[DFT-PBE] PtSi in Pm-3m: B0 = 184 GPa
[MACE-MPA-0 (machine-learned potential)] InY4N5 in R-3m: cell volume per atom = 14.5 A^3/atom